crystal	space group	system	method	remark	result
Rb2UBr6	Fm-3m	-	PBEsol+U	doubtful	DOS near EF (about ±0.2 eV) 0.916 states/eV per atom; electron spin polarization in an energy window around EF 100 %
Hf2CoCu3Al2	P3m1	+0.8% uniaxial strain along [11-20]	DFT (r2SCAN)	-	a-axis lattice constant 4.133 angstrom; c 7.960 angstrom; crystal density 9.265 g/cc; average nearest-neighbor distance 2.505 angstrom; shortest Cu nearest-neighbour distance 2.475 angstrom; maximum first-shell Cu–neighbour separation r_max 2.778 angstrom